SevenNet-l3i5 (machine-learned potential) gives Cr2 Mo4 Ta3 [P-3m1] (+2.25% strain along the [1-100] axis, no transverse cell relaxation) a ΔE vs. the undeformed cell of 6.289 meV/atom and an axial stress under uniaxial loading (tensile positive) of 5.558 GPa. MACE-MPA-0 (machine-learned potential) predicts that Al1 C1 W2 [P6<sub>3</sub>/mmc] (applied [11-20]–[0001] shear of +3.38%) has a ΔE vs. the undeformed cell of 6.093 meV/atom and a τ of 4.304 GPa. SevenNet-0 (machine-learned potential) gives SnCd3STe3 [P3m1] (-0.8% biaxial strain in the (11-20) plane) a ΔE vs. the undeformed cell of 0.367 meV/atom and a mean in-plane stress (negative in compression) of -0.211 GPa. MACE-MPA-0 (machine-learned potential) predicts that As1 Bi2 P1 Sc4 [P2/m] (biaxially strained by -2% in the (010) plane) has a ΔE vs. the undeformed cell of 8.187 meV/atom and a mean in-plane stress (negative in compression) of -2.942 GPa. PET-OMAD-S (machine-learned potential) gives Ba1 Se1 Sr3 Te3 [Amm2] (+2% equibiaxial strain in (010), other strain components zero) a ΔE vs. the undeformed cell of 7.810 meV/atom and a mean in-plane stress (negative in compression) of 1.657 GPa. optB88-vdW gives Ca2ZnNSb [P21/m] (-0.5% biaxial strain in the (100) plane) a ΔE vs. the undeformed cell of 0.431 meV/atom and a mean in-plane stress (negative in compression) of -0.537 GPa. PET-OMat-S (machine-learned potential) predicts that BaNiGa2 [Cmcm] (+1.12% shear strain between [001] and [010]) has a ΔE vs. the undeformed cell of 0.212 meV/atom and a τ of 0.251 GPa. SevenNet-0 (machine-learned potential) predicts that Co3 Ga6 Ni2 Rh1 [I4/mmm] (+3% equibiaxial strain in (110), other strain components zero) has a ΔE vs. the undeformed cell of 20.82 meV/atom and a mean in-plane stress (negative in compression) of 8.103 GPa. r2SCAN gives MgHg3Se4 [Pc] (+1% uniaxial strain along [001]) a ΔE vs. the undeformed cell of 0.369 meV/atom and an axial stress under uniaxial loading (tensile positive) of 0.426 GPa. PET-OMat-S (machine-learned potential) gives As3 In1 Ti4 [P6<sub>3</sub>/mmc] (biaxially strained by +3% in the (11-20) plane) a ΔE vs. the undeformed cell of 13.08 meV/atom and a mean in-plane stress (negative in compression) of 3.811 GPa. PBEsol gives Cs2 F6 Tc1 [P-3m1] (applied [1-100]–[0001] shear of +2.25%) a ΔE vs. the undeformed cell of 0.289 meV/atom and a τ of 0.216 GPa. r2SCAN+rVV10 predicts that HfSSe [P63mc] (+1.5% uniaxial strain along [1-100], other dimensions held) has a ΔE vs. the undeformed cell of 2.154 meV/atom and an axial stress under uniaxial loading (tensile positive) of 2.018 GPa. r2SCAN gives Ba1 O6 Pb1 Ti2 [Amm2] (uniaxial strain ε = +1.6% along [010]) a ΔE vs. the undeformed cell of 1.849 meV/atom and an axial stress under uniaxial loading (tensile positive) of 3.248 GPa. PET-OMat-S+D3(BJ) (machine-learned potential) predicts that S1 Sb1 [P-3m1] (biaxially strained by +1% in the (0001) plane) has a ΔE vs. the undeformed cell of 1.193 meV/atom and a mean in-plane stress (negative in compression) of 0.755 GPa. N12 gives ordered SnSe<sub>0.25</sub>S<sub>0.75</sub> [Pm] (biaxially strained by -1.2% in the (010) plane) a ΔE vs. the undeformed cell of 1.328 meV/atom and a mean in-plane stress (negative in compression) of -0.572 GPa. HSE06 predicts that F6 Fe1 Ga1 Rb1 [P312] (applied [0001]–[1-100] shear of +3.6%) (remark: doubtful: the cells may differ in a second way, such as a distortion that only some of them made, so their differences needn't come from the stated change) has a ΔE vs. the undeformed cell of 0.735 meV/atom.